Compound, Symmetry, Case, Method, Remark, Result, experiment
Cr₂Li₉F₁₅, C2/m, -, "harmonic phonons (r2SCAN+U, with PBEsol+U's Born charges)", -, "lowest optical phonon at Γ (negative if imaginary) by r2SCAN+U -56 cm⁻¹; highest phonon at Γ without the LO shift by r2SCAN+U 655 cm⁻¹; lowest phonon among the waves that double the cell (negative if imaginary) by r2SCAN+U -49 cm⁻¹; most imaginary phonon (negative, or 0 if there is none) by r2SCAN+U -56 cm⁻¹; top of the phonon spectrum by r2SCAN+U 669 cm⁻¹", -
InTl₃BrCl₃, R3m, -, G0W0@r2SCAN (with r2SCAN's spin-orbit coupling added), -, calculated least direct gap by G0W0 with spin-orbit coupling 3.01 eV; calculated excess of the least direct gap over the band gap by G0W0 with spin-orbit coupling 0.22 eV, -
CsAgO, Cmcm, -, r2SCAN+rVV10, -, magnetic moment 0.00 μB/atom, -
TiCuP, Pnma, -, DFT-r2SCAN, -, formation energy -0.79 eV/atom, -
Na6Li2Hg, P4/nmm, -, DFT-r2SCAN, -, width of the hyperbolic range of photon energy 0.00 eV; chroma C* 1; lightness L* 96; redness a* 0.00; yellowness b* 1; least plasma energy over polarisations 5.14 eV, -
Li7F, R-3m, -, r2SCAN+rVV10, -, difference between the highest and the lowest plasma frequency 6.43 eV, -
Rb2Pt3Se4, Fmmm, -, r2SCAN+rVV10, -, density 7.41 g/cm³; energy above competing phases 14 meV/atom; cohesive energy 4.19 eV/atom, -
Ga₃La₄, I4̄3d, -, DFT-r2SCAN, -, magnetic moment 0.00 μB/atom, -
ThK₅P₃, C2/m, -, r2SCAN+rVV10, -, volume 34.9 Å³/atom, -
SnGa₂I₄, C2/m, -, DFT-r2SCAN, -, electronic permittivity by r2SCAN 8.01, -
NaSbSe₂, C2/c, "gap: HSE06, wavelength: 589, thickness: 500", HSE06 (with r2SCAN's spin-orbit coupling added), -, calculated band gap with spin-orbit coupling 0.80 eV; calculated excess of the least direct gap over the band gap with spin-orbit coupling 0.02 eV, "NaSbSe2 (Fm-3m): band gap 1.3 eV (298 K, approximate)"
MgV3N4, R-3m, -, DFT-r2SCAN, -, density 5.34 g/cm³; energy above competing phases 74 meV/atom; cohesive energy 5.57 eV/atom; states at Fermi level 0.57 per eV per atom, -
InAlTe2, Pmn21, -, r2SCAN+rVV10, -, "lowest optical vibration at Γ 37 cm⁻¹; highest vibration at Γ, with the longitudinal shift 332 cm⁻¹", -
PaOs3, Pm-3m, -, DFT-PBEsol, -, volume 16.4 Å³/atom, -
ZrO₅Cl₂, P4bm, -, r2SCAN+rVV10, without LO-TO splitting, highest zone-center phonon 895 cm-1, -
Zn₂Sc, P6/mmm, -, DFT-r2SCAN, -, density 5.69 g/cm³; energy above competing phases -32 meV/atom; cohesive energy 2.73 eV/atom; states at Fermi level 0.55 per eV per atom, -
YTlSe₂, R3̄m, -, "r2SCAN+rVV10, averaged at 300 K", -, mean hole mass 0.29 mₑ, -
HgHCO₃, P1̄, -, HSE06+D3, -, calculated least direct gap 4.81 eV; density 5.20 g/cm³; energy above competing phases -25 meV/atom, -
CdTiB₂O₆, R3̄, -, r2SCAN+rVV10, -, magnetic moment 0.00 μB/atom, -
TlF, P-43m, -, DFT-HSE06, -, calculated band gap 3.22 eV, -
Ba2CaLaSb3, P213, temperature: 300, "Boltzmann equation in PET-MAD, on a structure that the potential relaxed and DFT didn't", -, "mean lattice thermal conductivity at 300 K by the Boltzmann equation in a learned potential 0.57 W/(m K); lattice thermal conductivity in its best direction at 300 K by the Boltzmann equation in a learned potential 0.57 W/(m K); lattice thermal conductivity in its worst direction at 300 K by the Boltzmann equation in a learned potential 0.57 W/(m K); ratio of the best direction's lattice thermal conductivity to the worst's at 300 K by the Boltzmann equation in a learned potential 1.00; mean lattice thermal conductivity with one isotope of each element at 300 K by the Boltzmann equation in a learned potential 0.58 W/(m K); mean width of the phonons, as a share of their frequency, at 300 K by the Boltzmann equation in a learned potential 2.7 %", -
4H-SnSe2, P63mc, -, DFT-HSE06, -, calculated band gap 1.10 eV, "SnSe2 (phase not stated): band gap 1.0 eV (single crystal, indirect)"
CrLaC₂, Pnma, -, DFT-r2SCAN, -, volume 14.5 Å³/atom, -
Sc2Ir6P, Fm-3m, -, DFT-r2SCAN, -, share of sunlight that a flat surface absorbs 43 %; plasmonic quality −ε1/ε2 at 450 nm 0.00; reflectance at 450 nm 55 %; contrast of the reflectance between polarisations at 450 nm 0 points, -
BaCN₂, R3̄m, -, DFT-r2SCAN, -, electronic permittivity by r2SCAN 3.10, -
Cu₅LaP₃, Cmcm, -, DFT-r2SCAN, -, density 6.79 g/cm³; energy above competing phases -5 meV/atom; cohesive energy 4.24 eV/atom; states at Fermi level 0.25 per eV per atom, -
Zr6N, R-3, -, "phonons alone in PBEsol, at 300 K", -, mean free path of electrons at 300 K 3.4 nm, -
lautite (CuAsS), Pnma, -, DFT-HSE06, -, calculated band gap 0.58 eV, -
NbNi₂BO₆, Pnma, -, DFT-r2SCAN, -, magnetic moment 0.00 μB/atom, -
ThLi₂P₂, P3̄m1, -, r2SCAN+rVV10, -, "lowest optical vibration at Γ 161 cm⁻¹; highest vibration at Γ, with the longitudinal shift 435 cm⁻¹", -
LaAgOF2, Pnma, -, DFT-r2SCAN, -, formation energy -2.88 eV/atom, -
La2MgSi2, P4/mbm, -, DFT-PBEsol, -, volume 24.5 Å³/atom, -